Calculated properties

Formula	Symmetry	System	Functional	Cell parameter a [angstrom]	Unit cell dimension c [angstrom]	Volumetric mass density [g/cc]	Average nearest-neighbor distance [angstrom]	min. Sn–1NN distance [angstrom]	Maximum distance from Sn to its first-shell neighbors [angstrom]
tetragonal Mg1 Na2 Se4 Sn1	I-4, no. 82	P = 1 GPa	r2SCAN	6.890	9.383	3.764	2.621	2.526	2.526